DFT results

wurtzite Al0.67Sc0.33N with Zn on 4.17% of the cation sites and Hf on 4.17% of the cation sites, stress-free, one quasi-random Al28Sc16Hf2Zn2N48 cell; r2SCAN meta-GGA; static permittivity perpendicular to c (at fixed strain): 9.78; static permittivity along c (at fixed strain): 13.78
theta-alumina, vacancy on the Al sublattice, charge +1, spin 1, on the Al site with 4 O at a mean 1.77 Å, about C1 symmetry, nucleus: O with 2 Al at 1.89 to 1.90 Å, with the most spin; HSE06 hybrid DFT (remark: the state is in doubt); principal ¹⁷O hyperfine value (smallest in size): 42.8 MHz; principal ¹⁷O hyperfine value (middle in size): 43.4 MHz; principal ¹⁷O hyperfine value (largest in size): -157 MHz; core-polarization part of the isotropic ¹⁷O hyperfine coupling: 55.9 MHz
bare TiN(100), O atom (bonded to C, and to Ti of the surface) of intact adsorbed butanal, coverage 0.86 per nm²; r2SCAN ΔSCF on r2SCAN+rVV10 geometries (remark: not checked against measurements); core-level O 1s binding-energy shift (relative to O bonded to C in gaseous butanal, after adding the adsorbate-free surface's work function): -4.96 eV; initial-state part of the O 1s shift (relative to O bonded to C in gaseous butanal, after adding the adsorbate-free surface's work function): -1.26 eV; final-state (screening) part of the O 1s shift (relative to O bonded to C in gaseous butanal, after adding the adsorbate-free surface's work function): -3.70 eV
substitutional nitrogen (N_O) with additional hydrogen near the a-Al2O3/a-InGaZnO4 heterointerface, at a depth of 2.5 Å in amorphous InGaZnO4 from interface 1; HISS (remark: one site in one model; includes a wider rearrangement of the stack; its depth differs with its charge; the passivant doesn't stay bonded at the defect; not checked against measurements); passivation reaction energy (negative if exothermic) exchanging atoms with H2 molecules (Fermi level at mid-gap of amorphous InGaZnO4): -2.12 eV
amorphous InGaZnO4, O atom (bonded to 1 In and 3 Ga at 1.89 to 2.36 Å), pristine, quenched model 6; r2SCAN meta-GGA (remark: such values missed their lab check; a learned potential made the glass); quadrupole coupling C_Q of ¹⁷O: -3.25 MHz; field-gradient asymmetry η: 0.69
bare Ge(100), with buckled dimers (p(2×2)), etch step CCl4(g) → CCl3 (on 1 Ge) + Cl (on 1 Ge) (CCl4 breaking its C-Cl bond), 1.28 nm² cell; rev-vdW-DF2//r2SCAN+rVV10 (remark: not checked against measurements); activation barrier (from the adsorbed state): 0.11 eV; transition-state energy (relative to the separated reactants): -0.30 eV; reverse barrier: 2.22 eV; overall barrier (largest rise from any state to a later one): 0.11 eV
the gas-phase reaction Zr(OEt)4 + H2S → Zr(OEt)3(SH) + EtOH; transition-state theory on ωB97M-V//PBE0-D3(BJ) (remark: not checked against measurements; the saddle lies below the separated products; the barrier from the reactants' complex may be much higher); log10 of the rate per molecule in s⁻¹ under 100 Pa of the co-reactant (200 °C): 0.4; log10 of the rate per molecule in s⁻¹ under 100 Pa of the co-reactant (300 °C): 0.7; log10 of the rate per molecule in s⁻¹ under 100 Pa of the co-reactant (400 °C): 0.9
otherwise H-passivated Si(001)-2×1 surface, reaction Si2H6(g) → Si2H5* + H* (dissociative adsorption) at the two atoms of one dimer (bare Si and bare Si), surface supercell of 2.36 nm²; HSE06-D3(BJ)//r2SCAN+rVV10 with a CCSD(T) cluster correction (remark: r2SCAN+rVV10 missed its lab check on barriers); activation barrier (from the adsorbed state): 0.25 eV; transition-state energy (relative to the separated reactants): -0.20 eV; reverse barrier: 2.37 eV; overall barrier (largest rise from any state to a later one): 0.25 eV
bond scission in a free CH2FCF2 molecule to form CF2 and CH2F, parent molecule: 1,1,2-trifluoroethyl radical; PBE0-D3(BJ)//ωB97X-D3(BJ) (remark: not checked against measurements); bond dissociation energy at 0 K: 2.62 eV
nitrided SiO2/4H-SiC (polar faces), C atom (bonded to 2 H at 1.08 to 1.10 Å and 2 Si at 1.94 to 1.98 Å; bonded to the added H; 0.7 Å into the amorphous SiO2 from the interface at the Si face (0001) of 4H-SiC) at interstitial H (charge +1; 1.6 Å into the amorphous SiO2 from the interface at the Si face (0001) of 4H-SiC) in a stack; r2SCAN ΔSCF on HSE06 geometries (remark: atoms' shifts narrowly missed their lab check; one small model of the interface; includes this model's interface dipole); core-level C 1s binding-energy shift (relative to the mean line inside the 4H-SiC without the defect): 0.92 eV
amorphous ternary oxide containing gallium and zinc in a mole ratio of 1 to 2, O atom (bonded to 2 Ga and 2 Zn; 3.03 Å from the defect) at an O vacancy holding one H (charge -1; as H on metal; the missing O was bonded to 2 Ga and 1 Zn; nearest metals Ga at 1.6 Å, Ga at 1.7 Å, Zn at 2.1 Å, Zn at 2.6 Å and Zn at 3.5 Å); HSE06 on r2SCAN geometries (remark: such values missed their lab check; a learned potential made the glass; metals trap two of the electrons, and in HSE06 such forms are almost never as stable as charge +1; the sign means little, as η is near 1); quadrupole coupling C_Q of ¹⁷O: 1.50 MHz
zinc-blende gallium arsenide (F-43m), K in an interstitial position; r2SCAN meta-GGA; Bader charge of the K atom (defect charge +1): 0.60 e